Simulation summary

* Ba5NbN4F2 [Amm2]: r2SCAN meta-GGA net spin moment 0.0 μ_B/atom
* Sr4SbSe2 [Cmcm]: r²SCAN+rVV10 net spin moment 0.0 μ_B/atom
* MnZr6I12 [R-3]: r²SCAN+rVV10 net spin moment 0.0 μ_B/atom
* Ba4PtCuZn2 [Amm2]: r²SCAN+rVV10 net spin moment 0.0 μ_B/atom
* Rb2RuF8 [C2/m]: r2SCAN meta-GGA net spin moment 0.1 μ_B/atom
* Ca6NiAs2 [P-62m]: r²SCAN+rVV10 net spin moment 0.0 μ_B/atom
* Sr4PaN4 [C2/m]: r²SCAN+rVV10 net spin moment 0.0 μ_B/atom
* La6ReCl10 [P1]: r²SCAN+rVV10 net spin moment 0.0 μ_B/atom